Compound & Space group & System & Functional & Remark & Result \\
\hline
half-Heusler NdPdBi & - & n-type conduction & HSE06 & - & maximum S²σ/τ at 300 K 21 ×10¹⁰ W/(m K² s); maximum S²σ/τ at 600 K 51 ×10¹⁰ W/(m K² s); maximum S²σ/τ at 900 K 84 ×10¹⁰ W/(m K² s) \\
V2Fe3Ge2 (vanadium iron germanide) & R3m & at 300 K & r²SCAN & - & lattice thermal conductivity along the a axis within a single 100 nm grain 12 W m-1 K-1; b-axis lattice thermal conductivity of a single 100 nm grain 12 W m-1 K-1; κ_L along c in a single 100 nm grain 10 W m-1 K-1 \\
HoNi4As2 (holmium nickel arsenide) & P42/mnm & - & r²SCAN & - & TCR at 300 K 0.36 % per K; 77 K resistivity 5.9 uOhm cm; electrical resistivity ρ at 300 K of a 8 nm wire oriented along the most favourable of the three axes 33 uOhm cm; current-weighted electron mean free path at 300 K 4.8 nm; Drude relaxation time at 300 K 15 fs; electronic thermal conductivity LσT at 300 K (Wiedemann–Franz) 19 W m-1 K-1 \\
H-type La2Si2O7 & P-1 & - & r²SCAN & - & gravimetric heat capacity at constant volume (298 K) 0.430 J g⁻¹ K⁻¹ \\
Ni3Cr2O8 (nickel chromium oxide) & C2221 & - & r2SCAN+U & - & root-mean-square displacement of oxygen atoms along a at 298 K 0.077 Å; rms displacement of O along the b axis at 298 K 0.079 Å; rms displacement of O along c at 298 K 0.078 Å \\
InSeS & P21/c & electrons & r2SCAN+SOC & - & maximum S²σ/τ at 300 K 7.8 ×10¹⁰ W/(m K² s); maximum S²σ/τ at 600 K 18 ×10¹⁰ W/(m K² s); maximum S²σ/τ at 900 K 24 ×10¹⁰ W/(m K² s) \\
SrPtO3 & Cmcm & holes & HSE06+SOC & - & thermopower at 300 K for a doping level of 1e+18 cm⁻³ 758 μV/K; thermopower at 300 K for a doping level of 1e+19 cm⁻³ 560 μV/K; thermopower at 300 K for a doping level of 1e+20 cm⁻³ 362 μV/K; thermopower at 300 K for a doping level of 1e+21 cm⁻³ 170 μV/K \\
La4N2Se3 & C2/c & - & r2SCAN+rVV10 & - & average frequency weighted by the La partial VDOS 123 cm^-1; average frequency weighted by the N partial VDOS 405 cm^-1; average frequency weighted by the Se partial VDOS 123 cm^-1 \\
MnIn2SeS3 & P1 & - & r2SCAN+rVV10 & without LO-TO splitting & top zone-centre optical mode 321 cm^-1 \\
AgInSe2 (silver indium selenide) & R-3m & positive charge carriers (holes) & r2SCAN+SOC & The undoped crystal's own electrons and holes change the coefficient by 10 μV/K or more up to 10²¹ per cm³ at 300 K, up to 10²¹ at 600 K and up to 10²¹ at 900 K, and the second set's often at heavier doping and lower temperature too. Those values hang on the overlap, and on giving electrons and holes the same relaxation time. r2SCAN can close a real gap. HSE06 gives these bands a gap of 0.15 eV & thermopower at 900 K for a doping level of 1e+18 cm⁻³ 34 μV/K; thermopower at 900 K for a doping level of 1e+19 cm⁻³ 36 μV/K; thermopower at 900 K for a doping level of 1e+20 cm⁻³ 49 μV/K; thermopower at 900 K for a doping level of 1e+21 cm⁻³ 117 μV/K \\
BaSrCu2S2F2 & P4mm & - & r²SCAN & - & rms displacement of S along c at 298 K 0.103 Å; u_rms of S perpendicular to c at 298 K 0.096 Å; rms displacement of F along c at 298 K 0.107 Å; u_rms of F perpendicular to c at 298 K 0.099 Å \\
AgBiMo4O14 (silver bismuth molybdenum oxide) & I4 & positive charge carriers (holes) & HSE06+SOC & The holes are so heavy that they may hop rather than move in bands, which the calculation assumes & thermopower at 300 K for a doping level of 1e+18 cm⁻³ 755 μV/K; thermopower at 300 K for a doping level of 1e+19 cm⁻³ 556 μV/K; thermopower at 300 K for a doping level of 1e+20 cm⁻³ 357 μV/K; thermopower at 300 K for a doping level of 1e+21 cm⁻³ 146 μV/K \\
Ba3Ge6O9N4 & P3 & at 300 K & r²SCAN & - & lattice heat conductivity 1.6 W m-1 K-1; isotopically pure κ_ph 1.6 W m-1 K-1; lattice thermal conductivity κ_L for 100 nm grains 1.3 W m-1 K-1; lattice contribution to the thermal diffusivity 0.83 mm²/s; heat capacity at constant volume (C_v) 1.97 MJ/(m³ K); C_v-weighted anharmonic phonon linewidth as % of frequency 2.9 \\
Ga5As2PS3 & Pmm2 & - & r²SCAN & - & ε_s 11 \\
RbZn4(BO3)3 & P2/c & - & r²SCAN & - & max. polar LO freq. 1450 cm^-1 \\
Pb6S5 (lead sulfide) & C2/m & - & r2SCAN+SOC & The undoped crystal's own electrons and holes change the coefficient by 10 μV/K or more up to 10²⁰ per cm³ at 300 K, up to 10²⁰ at 600 K and up to 10²¹ at 900 K, and the second set's often at heavier doping and lower temperature too. Those values, of which some even have their sign reversed, hang on the overlap, and on giving electrons and holes the same relaxation time. r2SCAN can close a real gap. HSE06 gives these bands no gap & undoped conductivity σ divided by scattering time τ at 300 K 34 ×10¹⁸ per Ω m s; undoped conductivity σ divided by scattering time τ at 600 K 44 ×10¹⁸ per Ω m s; undoped conductivity σ divided by scattering time τ at 900 K 54 ×10¹⁸ per Ω m s \\